Calculated properties

With DFT-r2SCAN, we obtain for interstitial Cr in rhombohedral YOF (space group R-3m) (remark: a lower state may be missing) a Cr local moment for q = 0 (PAW sphere) of 1.76 μ_B and a Cr local moment for q = -1 (PAW sphere) of 1.77 μ_B.
With DFT-r2SCAN, we obtain for the point defect Cr_Zr in HZO (HfZrO4) (space group Cmmm) a Cr local moment for q = 0 (PAW sphere) of 1.95 μ_B, a Cr local moment for q = -1 (PAW sphere) of 2.66 μ_B and a Cr local moment for q = -2 (PAW sphere) of 3.24 μ_B.